First-principles data

Ba5CrN5 (C2/m) by r²SCAN+rVV10 -> vibrational free energy (50 K) 48 meV/atom, vibrational free energy (100 K) 44 meV/atom, vibrational free energy (200 K) 27 meV/atom, vibrational free energy (298 K) 0.0 meV/atom, vibrational free energy (600 K) -120 meV/atom, vibrational free energy (1000 K) -337 meV/atom